Simulation summary

tetragonal Nb2MnO6 (P42/mnm) was studied in r²SCAN, where its magnetization M equals 0.56 μB/atom.
Within r²SCAN, tetragonal VTiO4 (I41md) is found to have a magnetization M of 0.17 μB/atom.
orthorhombic VTi2HfO8 (Cmmm) was studied in PBE, where its magnetization M equals 0.08 μB/atom.
Within HSE06, orthorhombic V2TiHfO8 (Cmm2) is found to have a magnetization M of 0.17 μB/atom.